Calculations on a gain peak (mostly the antisymmetric deformation of CH3 bonded to O) in the infrared difference spectrum (after less before, reacting groups only, field normal to the surface, 20 cm-1 line width) of the step O-HfCl3* + MeOH → O-HfCl2(OMe)* + HCl (earlier: HfCl4 binds at O-H and loses Cl as HCl) on (101) surface of α-cristobalite SiO$_{2}$ with 4.9 Q³ silanols/nm² (A$_{cell}$ = 1.6 nm²) with r2SCAN+rVV10 (remark: not checked against measurements; the product may have lower forms) yield a gain in integrated IR intensity per cell, taken as that of one line of matching height of 5.5 km/mol.